First-principles data

With PBEsol+D3, we obtain for Ge replacing Bi (Ge(Bi)) in Ba2LuBiO6 (C2/m, #12) (1 out of 4) a net magnetic moment of the simulation cell (spin only) of 0.999 μ_B and a maximum site-projected spin moment of 0.162 μ_B.